{"formula": "Pd₂AgSn intermetallic", "sg": "P4/mmm", "case": "Au substituting for Pd (AuPd) (next to 8 Pd and 4 Sn), 1 in 16", "xc": "SG4", "remark": "doubtful: it includes the strain energy of another functional's geometry", "substitutional energy [eV]": 0.6}
{"formula": "titanium trialuminide", "sg": "C2/m", "case": "Sc substituting for Ti (ScTi), 1 in 9", "xc": "HSE06", "substitutional energy [eV]": 0.5}
{"formula": "CrVO4-type InPO4", "sg": "Cmcm", "case": "Tl substituting for In, 1 in 6", "xc": "WC", "remark": "doubtful: it includes the strain energy of another functional's geometry", "substitutional energy [eV]": 2.6}
{"formula": "Zn2SiO4", "sg": "I-42d", "case": "Br substituting for O, 1 in 16", "xc": "PBEsol", "substitutional energy [eV]": 4.9}
{"formula": "LaIrSiN", "sg": "P4/nmm", "case": "Bi substituting for Ir, 1 in 8", "xc": "PBEsol", "substitutional energy [eV]": 4.9}
{"formula": "Cu3Au-type Ni₃In", "case": "Au substituting for Ni (AuNi), 1 in 24", "xc": "HSE06", "remark": "doubtful: the cells may be in different spin or electronic states, so their differences needn't come from the stated change", "substitutional energy [eV]": -0.1}
{"formula": "strontium mercury phosphide (Sr₂HgP₂)", "sg": "Cmc2₁", "case": "Sb substituting for P (SbP) (8-fold site), 1 in 12", "xc": "OFR2", "remark": "doubtful: it includes the strain energy of another functional's geometry", "substitutional energy [eV]": 0.3}
{"formula": "fluorite-type PtSn₂", "case": "Co substituting for Pt (CoPt), 1 in 8", "xc": "vdW-DF-C09", "remark": "doubtful: it includes the strain energy of another functional's geometry", "substitutional energy [eV]": 1.1}